DFT results

Formula, Space group, System, Method, Result
BaGaPt, "P4/nmm, #129", -, SevenNet-l3i5 (machine-learned potential), K_0 57 GPa
MgN2Zr, -, "(001) film, film thickness ca. 11 Å, Miller–Bravais indices {11-20} in the hexagonal parent, Cd substitution at the outermost Mg positions", DFT-LDA, calculated energy gap 1.57 eV
ordered Cd0.25Zn0.125Hg0.625S0.25Te0.75, "Cm, #8", -, r2SCAN meta-GGA, V/N 31.9 Å^3/atom
In4GaTe3Se2, R-3m, -, DFT (PBEsol), K_0 53 GPa
ordered Zr0.5Ti0.5Sb, "P21, #4", "(001)-oriented surface, 11.0-Å-thick slab", r2SCAN meta-GGA, mean distance to the closest neighbouring atom 2.846 Å; geometric slab thickness excluding atomic radii 10.50 Å; minimum nearest-neighbour distance 2.800 Å
Ge5Te6, C2/m, "Sb substituting for Ge (site 2 of 3), 1 in 15", DFT-LDA, density of states within about 0.4 eV of the Fermi energy 0.453 states/eV per atom
ordered Ta0.5Nb0.5W1.75Mo0.25, "P3m1, #156", -, DFT-LDA, density of states within about 0.4 eV of the Fermi energy 0.491 states/eV per atom
AgCl6CsSn, "P312, #149", "(11-20)-oriented surface, 6.8-Å-thick slab", HSEsol, ionization potential (IP) 7.44 eV